DFT results

compound	space group	theory	remark	result
CsZnO	Immm	r²SCAN with spin–orbit coupling	-	spin splitting of the valence band 0.00 meV; k-linear spin-splitting coefficient of the valence band 0.00 eV Å; spin-orbit-induced spin splitting in the conduction band 0.00 meV; coefficient α of the linear-in-k spin splitting in the conduction band 0.00 eV Å
Fe₃Ni₄Ga	I4/mmm, tetragonal	r²SCAN	metallic, and in good metals electrons carry most of the heat	Pugh's ductility index (B/G) 2.34; longitudinal wave velocity 5.85 km s⁻¹; transverse elastic wave velocity v_t 3.05 km s⁻¹; Debye-averaged speed of sound 3.42 km s⁻¹; Debye temperature T_D 452 K; minimum lattice thermal conductivity κ_min 1.3 W m⁻¹ K⁻¹